Calculated properties

We ran HSE06 on F on O's site in amorphous In-Zn oxide (In:Zn = 1:1) (at an O site originally bonded to Zn at 1.87 Å, Zn at 1.95 Å, In at 2.03 Å) (remark: a learned potential made the glass; not checked against measurements; one site in one model) and found that its transition level (+1/-1) below Ec is -0.45 eV.

When the etch step (*Si)2CF2 + HF(g) → (*Si)CHF2 + *SiF (HF breaking the C-Si back bond; once the site has reacted with 1 F2; C in place of the reacting Si atom) on (100) silicon with a 2×1 dimer reconstruction and every dimer atom singly F-terminated (1.18 nm² cell) is calculated with HSE06-D3(BJ)//r2SCAN+rVV10 (remark: its k-points omit Γ, so the gap may be too wide), the computed Eg of the thin slab before reaction, surface states included is 1.92 eV, the HOMO level of the slab before the etch step (E_vac = 0) is -7.17 eV, the lowest unoccupied level of the slab relative to the vacuum level before reaction is -5.25 eV, the computed gap between the highest occupied and lowest unoccupied levels of the thin slab at the TS, including surface states is 1.86 eV and the computed post-reaction thin-slab bandgap (products adsorbed, surface states included) is 2.06 eV.